Simulation summary

Crystal  Symmetry  System  Theory  Remark  Result  expt.
HfZr2NbN4  R3m  (11-20) surface, 6.4 Å film  r2SCAN+SOC  doubtful: it includes the strain energy of another functional's geometry  surface formation energy 2.69 J m⁻²  -
Sr2PdAg  Fm-3m  -  rev-vdW-DF2  -  near-Fermi-level density of states (DOS, window half-width ≈ 0.2 eV) 0.511 states/eV per atom; mean magnitude of the group velocity on the Fermi surface 6.206 10⁵ m/s  -
BaPtGa3  -  (100) film, about 11 Å thick  HSE12s  -  near-Fermi-level density of states (DOS, window half-width ≈ 0.2 eV) 0.540 states/eV per atom  -
MnGa2S2Se2  P1  Sn substituting for Ga (site 2 of 2), 1 in 10  PBE0  doubtful  computed largest energy gap near the Fermi level 1.436 eV  -
SrAl  C2/m, no. 12  -  PET-OMat-S (machine-learned potential)  -  volume per atom 37.0 Å^3/atom  -
Tl2InTiCl6  R-3, no. 148  I_Cl, on 1 of 18 sublattice sites  hybrid DFT (HSE06)  -  computed E_LUMO − E_HOMO 2.546 eV; total spin magnetic moment of the cell 3 μ_B; largest local spin magnetic moment μ_spin 0.873 μ_B  -
MgAg2GeS4  I-4, no. 82  -  hybrid DFT (HSE06)  -  average electron effective mass 0.23 mₑ  -
Au4Al  I4/m  neutral Al vacancy, 25-atom cell, Au-rich  DFT (r2SCAN)  doubtful: it includes the strain energy of another functional's geometry  formation energy E_f 0.12 eV  -
MgLaAg  P31m, no. 157  Cd_Ag (next to 3 La and 6 Mg), on 1 of 9 sublattice sites  DFT (r2SCAN)  -  a 7.924 Å; c 4.377 Å; mean distance between the dopant and its 9 nearest neighbours 3.066 Å; change in cell volume per atom 0.750 %  -
15R-zinc monosulfide  -  (11-20)-oriented surface, d_slab = 3.8 Å  DFT (r2SCAN)  -  ionization energy 6.40 eV  ZnS (phase not stated): ionisation energy 7.5 eV (photothreshold)
Ba2PtAuAl4  Amm2  (010) surface, 8.5 Å film  hybrid DFT (HSE06)  -  computed band gap 0.00 eV  -
Cs3H2F  I4/mmm, no. 139  (100)-oriented surface, d_slab = 6.5 Å  DFT (r2SCAN)  -  EA 0.64 eV  -
SnTeS  P4_2mc, no. 105  -  vdW-DF3-opt2  -  near-Fermi-level density of states (DOS, window half-width ≈ 0.4 eV) 0.350 states/eV per atom; mixing energy relative to SnS2 and SnTe2 in the P42/nmc structure 59.64 meV/atom  -
KTlI2  R-3m  -  hybrid DFT (HSE06)  -  ΔEf -1.25 eV atom⁻¹  -
ZrMoSi  Pnma, no. 62  W_Mo, W doping level: 25%  rSCAN  -  near-Fermi-level density of states (DOS, window half-width ≈ 0.4 eV) 0.427 states/eV per atom  -
CdHg2Zn2Te5  C2, no. 5  -  Stillinger-Weber (force field)  without LO-TO splitting  ω_max(Γ) 262 cm-1  -